Calculated properties

With DFT-r2SCAN, we obtain for Mn2Nb5O4 (space group I4/mmm) a density of 7.85 g/cm³, an energy above competing phases of 58 meV/atom, a cohesive energy of 6.11 eV/atom and a states at Fermi level of 0.37 per eV per atom.